DFT results

Crystal  Space group  Case  Theory  Average DOS within approximately ±0.2 eV of the Fermi level [states/eV per atom]
monoclinic Pt3PdGeSi3  No. 6  (001) biaxial strain, ε = +0.8%  RPBE  0.256